DFT results

1. YCoGe2 [Cmcm]: r2SCAN meta-GGA (remark: not checked against measurements) squared Drude plasma energy (along a) 24.9 eV², squared Drude plasma energy (along b) 7.88 eV², squared Drude plasma energy (along c) 32.2 eV²
2. Ca2Pt2Cd [Immm]: r2SCAN meta-GGA (remark: not checked against measurements) squared Drude plasma energy (along a) 32.9 eV², squared Drude plasma energy (along b) 27.0 eV², squared Drude plasma energy (along c) 18.0 eV²